- Sr3PBr3 in Pm-3m: SG4 directionally averaged hole effective mass (harmonic mean) 0.380 m0, VRH shear modulus G 20.80 GPa, Young's modulus E in the Hill approximation 51.70 GPa, elastic stiffness constant C11 82.84 GPa, elastic stiffness constant C12 8.84 GPa
- Cs2SrMgBi2 in P-4m2, #115: SevenNet-l3i5 (machine-learned potential) VRH shear modulus G 2.88 GPa, Young's modulus E in the Hill approximation 7.89 GPa, elastic stiffness constant C11 17.97 GPa, elastic stiffness constant C12 7.77 GPa, elastic stiffness constant C13 7.02 GPa, elastic stiffness constant C33 12.74 GPa